Calculated properties

Calculations on the gas-phase reaction e + WCl₃(NH₂) → WCl₂(NH₂) + Cl⁺ + 2e with B2GP-PLYP-D3(BJ)//ωB97X-D3(BJ) (remark: not checked against measurements) yield a thermochemical threshold energy at 0 K of 16.72 eV.
With r²SCAN-D4//ωB97X-D3(BJ), we obtain for the gas-phase DEA reaction RhH(OAc)₂ + e⁻ → Rh(OAc)₂ + H⁻ (remark: not checked against measurements) a thermochemical threshold energy at 0 K of 2.01 eV.
Calculations on the gas-phase dissociative ionization e⁻ + Ge(O)Me → GeO + CH3⁺ + 2 e⁻ with PBE0-D3(BJ)//ωB97X-D3(BJ) (remark: not checked against measurements) yield a thermochemical threshold energy at 0 K of 10.69 eV.
Calculations on the gas-phase reaction e + AlF₂ → AlF + F⁺ + 2e with r²SCAN-D4//ωB97X-D3(BJ) (remark: not checked against measurements) yield a thermochemical threshold energy at 0 K of 22.32 eV.
With CCSD(T)//ωB97X-D3(BJ), we obtain for the gas-phase dissociative ionization e⁻ + SiI(OMe) → SiI⁺ + OCH3 + 2 e⁻ (remark: not checked against measurements) a thermochemical threshold energy at 0 K of 11.86 eV.
Calculations on the gas-phase dissociative electron attachment e⁻ + Co(MeCp) → Co + MeCp⁻ with PBE0-D3(BJ)//ωB97X-D3(BJ) (remark: not checked against measurements) yield a thermochemical threshold energy at 0 K of 1.12 eV.
With B2GP-PLYP-D3(BJ)//ωB97X-D3(BJ), we obtain for the fragmentation of an isolated HCOOH molecule into HCO⁻ and OH upon electron attachment (parent molecule: formic acid) (remark: not checked against measurements) a thermochemical threshold energy at 0 K of 4.35 eV.
Calculations on the gas-phase dissociative electron attachment e⁻ + AlF3(OMe2) → AlF2(OMe2)⁻ (as loosely held pieces) + F with B2GP-PLYP-D3(BJ)//ωB97X-D3(BJ) (remark: not checked against measurements) yield a thermochemical threshold energy at 0 K of 5.99 eV.
Calculations on the gas-phase dissociative electron attachment e⁻ + PdCp(allyl) → Pd(allyl)⁻ (rearranged) + Cp with B2GP-PLYP-D3(BJ)//ωB97X-D3(BJ) (remark: not checked against measurements) yield a thermochemical threshold energy at 0 K of 2.41 eV.
With ωB97M-V//ωB97X-D3(BJ), we obtain for the gas-phase dissociative ionization e⁻ + BMeBr2 → BBr2⁺ + CH3 + 2 e⁻ (remark: not checked against measurements) a thermochemical threshold energy at 0 K of 11.58 eV.
Calculations on the gas-phase dissociative ionization e⁻ + RhCp(CO)(SMe2) → RhCp(SMe2)⁺ + CO + 2 e⁻ with PBE0-D3(BJ)//ωB97X-D3(BJ) (remark: not checked against measurements) yield a thermochemical threshold energy at 0 K of 8.20 eV.
With CCSD(T)//ωB97X-D3(BJ), we obtain for the gas-phase dissociative electron attachment e⁻ + SiH2Me → SiHMe + H⁻ (remark: not checked against measurements) a thermochemical threshold energy at 0 K of 2.14 eV.
With ωB97M-V//ωB97X-D3(BJ), we obtain for the gas-phase dissociative ionization e⁻ + CF3C≡CF → CF3⁺ + C2F + 2 e⁻ (parent molecule: tetrafluoropropyne) a thermochemical threshold energy at 0 K of 14.28 eV.
With ωB97M-V//ωB97X-D3(BJ), we obtain for CH⁺ formation from gas-phase CHBr (e⁻ + CHBr → CH⁺ + Br + 2e⁻) (remark: a ground state's spin is unsure) a thermochemical threshold energy at 0 K of 13.98 eV.
Calculations on CoI⁺ formation from gas-phase CoI₂ (e⁻ + CoI₂ → CoI⁺ + I + 2e⁻) with B2GP-PLYP-D3(BJ)//ωB97X-D3(BJ) (remark: not checked against measurements; includes a large, rough spin-orbit shift) yield a thermochemical threshold energy at 0 K of 11.22 eV.
With ωB97M-V//ωB97X-D3(BJ), we obtain for the gas-phase dissociative electron attachment e⁻ + Mo(EtCp)(CO)(NO) → Mo(EtCp)(CO) + NO⁻ (remark: not checked against measurements) a thermochemical threshold energy at 0 K of 2.90 eV.
Calculations on the gas-phase dissociative electron attachment e⁻ + dmbd → CH3C(CH2)CCH2⁻ + CH3 (parent molecule: 2,3-dimethyl-1,3-butadiene) with ωB97M-V//ωB97X-D3(BJ) (remark: not checked against measurements) yield a thermochemical threshold energy at 0 K of 3.06 eV.
With B2GP-PLYP-D3(BJ)//ωB97X-D3(BJ), we obtain for the reaction RhCl(OH)(g) + e⁻ → RhCl⁺(g) + OH⁻(g) + e⁻ (remark: not checked against measurements) a thermochemical threshold energy at 0 K of 10.25 eV.
Calculations on the gas-phase ion-pair formation e⁻ + Hf(NMe2)2(OiPr) → Hf(NMe2)(OiPr)⁺ + NMe2⁻ + e⁻ with B2GP-PLYP-D3(BJ)//ωB97X-D3(BJ) (remark: not checked against measurements) yield a thermochemical threshold energy at 0 K of 9.04 eV.
Calculations on the gas-phase dissociative ionization e⁻ + Mo(allyl)3 → Mo(allyl)2⁺ + allyl + 2 e⁻ with B2GP-PLYP-D3(BJ)//ωB97X-D3(BJ) (remark: not checked against measurements) yield a thermochemical threshold energy at 0 K of 9.16 eV.
Calculations on the gas-phase ion-pair formation e⁻ + NH2F → NHF⁺ + H⁻ + e⁻ with B2GP-PLYP-D3(BJ)//ωB97X-D3(BJ) (remark: not checked against measurements; a ground state's spin is unsure) yield a thermochemical threshold energy at 0 K of 15.02 eV.
Calculations on the gas-phase DEA reaction RhCl₂(OH) + e⁻ → RhCl(OH) + Cl⁻ with PBE0-D3(BJ)//ωB97X-D3(BJ) (remark: not checked against measurements; a ground state's spin is unsure) yield a thermochemical threshold energy at 0 K of -1.17 eV.
Calculations on the gas-phase dissociative electron attachment e⁻ + Mo(NtBu)Me → MoMe + NtBu⁻ with B2GP-PLYP-D3(BJ)//ωB97X-D3(BJ) (remark: not checked against measurements) yield a thermochemical threshold energy at 0 K of 4.21 eV.
With B2GP-PLYP-D3(BJ)//ωB97X-D3(BJ), we obtain for the gas-phase dissociative ionization e⁻ + TiBr3 → TiBr2⁺ + Br + 2 e⁻ (remark: not checked against measurements) a thermochemical threshold energy at 0 K of 11.78 eV.